DFT (PBE) gives the (010) surface of BaCoMnGe2 [Fdd2] (8.0 Å film) (remark: doubtful) a mean distance to the closest neighbouring atom of 2.546 angstrom, a film thickness measured between the outermost atomic centers of 6.465 angstrom and a minimum interatomic distance of 2.283 angstrom.

DFT (PBE) gives barium titanium tin oxide (Ba3Ti2SnO9) [Cmmm] a lattice constant a of 5.761 angstrom, a cell parameter along the b axis of 17.28 angstrom, a lattice parameter c of 4.088 angstrom, a calculated density of 6.287 g cm⁻³, a mean distance to the closest neighbouring atom of 2.174 angstrom and an average distance from Ti to its 6 nearest neighbors of 2.018 angstrom.